Calculated properties

Formula & Case & Functional & Remark & Result \\
\hline
single Nb adatom at a close-packed step on vicinal V(110) & - & r²SCAN+rVV10 & this method missed its lab check on barriers & hopping barrier along the step's foot 0.327 eV; barrier for descending the step by a hop, from its upper edge 1.675 eV; barrier for descending the step by exchange, from its upper edge 0.288 eV \\
Ru(0001) + 1/4 ML O (hcp hollows, 2×2) & band of the C-C stretch of CH bonded to two C and Ru (the 3rd highest in wavenumber of 4 such; one mode per cell) at the reacting site after the step RuCp2 → Ru(C5H5)* + C5H5*, 1.0 nm² surface cell & PBEsol & the product may have lower forms & mean length of the stretching bonds 1.432 Å \\
initially bare 4H-SiC(11-20), after adsorbing 29.8 H per nm² & 1.07 nm² cell & r²SCAN+rVV10 & a rebuilt layer, which a real surface needn't reach; from a provisional projection & mean ICOHP of the intact back bonds to C before the modification (surface Si bonded to 1 H of the added atoms) -8.06 eV; mean ICOHP of the intact back bonds to C after the modification (surface Si bonded to 1 H of the added atoms) -7.12 eV \\
low-k OSG Si-O scission by OH⁻(aq) with N(CH$_{3}$)$_{4}$⁺(aq) (cluster model Si(OSiH$_{3}$)(CH$_{3}$)$_{2}$-OSiH$_{3}$) & with 3 extra water molecules treated explicitly, 1 mol L⁻¹ preassembled etchant, via an associative pathway & r²SCAN-D4/SMD//B3LYP-D4 & this method missed its lab check & Gibbs energy barrier at 25 °C (largest rise from the reactants or any minimum reached first) 60.2 kJ/mol; log10 of the Eyring rate per bond in s⁻¹ (25 °C, 1 mol/L of preassociated etchant) 2.3 \\
fluorinated m-HfO$_{2}$(-111), F areal density 18.3 × 10¹⁴ cm⁻² & reaction Hf* + 4 F* + 2 CH3OH(g) → Hf vacancy + HfF2(OCH3)2(g) + 2 HF(g) at a top Hf atom (originally bonded to 6 F; already out on the surface, 6.3 Å from its lattice site), reconstructed surface, 1.31 nm² cell & HSE06-D3(BJ)//r²SCAN+rVV10 & r2SCAN+rVV10 missed its lab check on which materials etch; the surface has many rebuilt forms, and lower ones may exist; the surface is metastable, as it has a lower form & overall reaction energy per atom removed 3.18 eV \\
α-quartz SiO$_{2}$(0001) slab carrying 9.7 geminal silanols per nm², onto which 2.8 HCl per nm² were placed & one impact of a neutral 25 eV Ar atom, impinging along the normal, aimed 0.1 Å from the highest Si, with the line 1.83 Å from an H atom 1.2 Å over the top and 1.46 Å from an H atom 0.7 Å over the top, surface at 0 K & r²SCAN molecular dynamics & one trajectory, not a mean & greatest depth of the Ar (below the host's highest atom, negative above it) -0.20 Å; closest approach of the projectile to any Cl atom 2.57 Å; closest approach of the projectile to any H atom 1.90 Å; closest approach of the projectile to any O atom 1.84 Å; closest approach of the projectile to any Si atom 1.70 Å \\
bare (010) surface of NiSi (space group Pnma, b < a and b < c) & surface Si atom (bonded to 4 Ni and Si, and to Ti and I of the adsorbate; level with the adsorbate-free surface's top heavy atom) beside intact adsorbed TiI4, adsorbed at a surface density of 0.89 × 10¹⁴ per cm² & RPBE ΔSCF on r²SCAN+rVV10 geometries & its lab check passed, but had no case like this; the thin slab distorts; the surface is metastable, as it has a lower form; partly dissociated, with a bond stretched by over 18%; at best metastable, as a reacted form is lower & core-level Si 2p3/2 binding energy (from the Fermi level, calibrated to one measured line) 99.57 eV; core-level Si 2p3/2 binding-energy shift (relative to the substrate's own line) -0.10 eV \\
amorphous In-Ga-Zn oxide (In:Ga:Zn = 2:3:1) & O atom (bonded to 1 In and 2 Ga; 3.88 Å from the defect) at an O vacancy holding one H (charge -1; as H on metal; the missing O was bonded to 2 In, 1 Ga and 1 Zn; nearest metals In at 1.7 Å, Zn at 2.2 Å, Ga at 2.3 Å, In at 3.1 Å and Ga at 3.4 Å) & HSE06 on r²SCAN geometries & such values missed their lab check; a learned potential made the glass; it may ionize in a larger cell; metals trap two of the electrons, and in HSE06 such forms are almost never as stable as charge +1 & quadrupole coupling C_Q of ¹⁷O 4.87 MHz \\